Formula & Symmetry & Case & Method & Remark & Result \\
\hline
3C-carborundum & - & Cd incorporated on the C sublattice (CdC), best-case growth conditions for incorporation, μ_Cd = 0 eV and μ_C = -0.59 eV with the elemental standard states as zero & r²SCAN with HSE06 band edges & not converged with the cell's size; an unsure finite-size correction; not checked against measurements & formation energy at the VBM for charge state +4 3.98 eV; formation energy at the VBM for charge state +3 4.62 eV; formation energy with the Fermi level at midgap 7.96 eV \\
3R-indium(II) selenide & - & W interstitial defect (W_i), optimal growth conditions for doping, W at 0 eV on a chemical-potential scale where the pure element is 0 & r²SCAN+rVV10 with HSE06 band edges & a lower state may be missing; not checked against measurements & formation energy at the VBM for charge state +2 3.66 eV; formation energy at the VBM for charge state +1 4.33 eV; formation energy at the VBM for charge state 0 4.69 eV; formation energy at the VBM for charge state -1 5.87 eV; formation energy at the VBM for charge state -2 7.28 eV; formation energy at the VBM for charge state -3 8.86 eV \\
ferroelectric lithium metatantalate & R3c & Si incorporated on the O sublattice (SiO), best-case growth conditions for incorporation, μ_Si = -0.76 eV and μ_O = -4.2 eV with the elemental standard states as zero & r²SCAN with HSE06 band edges & not checked against measurements & formation energy at the VBM for charge state -2 15.52 eV \\
h-BN & - & zinc-on-boron substitution, under the most favourable growth conditions for the dopant, Δμ_Zn = 0 eV and Δμ_B = -1.77 eV relative to the elemental phases & r²SCAN+rVV10 with HSE06 band edges & not converged with the cell's size; not checked against measurements & formation energy at the VBM for charge state -1 7.17 eV; formation energy at the VBM for charge state -2 13.04 eV; formation energy with the Fermi level at midgap 4.42 eV \\
Al7BN8 & Cm & Mg incorporated on the Al sublattice (MgAl), chemically ordered alloy, 4b position with a first shell of 4 N at a mean radius of 1.90 Å, each μ fixed at its elemental-phase value & HSE06 hybrid DFT & not checked against measurements & formation energy at the VBM for charge state +2 1.03 eV; formation energy at the VBM for charge state +1 2.10 eV \\
ordered Hf0.5Zr0.5O2 & P2_1 & Si incorporated on the O sublattice (SiO), ordered alloy, Wyckoff position 2a, neighbors: 2 Zr + 1 Hf + 1 O, mean distance 2.21 Å, optimal growth conditions for incorporation on this site, element-referenced chemical potentials Si: -0.02 eV, O: -4.64 eV & r²SCAN with HSE06 band edges & not checked against measurements & formation energy at the VBM for charge state +3 -5.09 eV; formation energy at the VBM for charge state +2 -2.08 eV; formation energy at the VBM for charge state +1 1.73 eV; formation energy at the VBM for charge state 0 5.64 eV; formation energy at the VBM for charge state -1 10.32 eV; formation energy at the VBM for charge state -2 14.68 eV \\
B-Ta2O5 & C2/c & Bi on Ta's site, in the growth that favours it most, with chemical potentials relative to the elements of -2.35 eV for Bi and -8.07 eV for Ta & r²SCAN with HSE06 band edges + a polaron self-interaction correction & not checked against measurements & formation energy at the VBM for charge state +1 2.12 eV \\
wurtzite cadmium(II) sulfide & - & Hf incorporated on the Cd sublattice (HfCd), best-case growth conditions for incorporation, μ_Hf = -2.27 eV and μ_Cd = 0 eV with the elemental standard states as zero & r²SCAN+rVV10 with HSE06 band edges + a hydrogenic model with r²SCAN's band mass & not converged with the cell's size; not checked against measurements & formation energy at the VBM for charge state +1 0.14 eV \\